Calculated properties

orthorhombic Cs₄Au₃As [Pmm2, No. 25] by DFT-r2SCAN → real part of the dielectric constant at a wavelength of 633 nm 6.6, imaginary part of the relative permittivity at 633 nm 8.2
hexagonal V₂InC [P6₃/mmc, No. 194] by DFT-r2SCAN → real part of the dielectric constant at a wavelength of 633 nm 8.5, imaginary part of the relative permittivity at 633 nm 27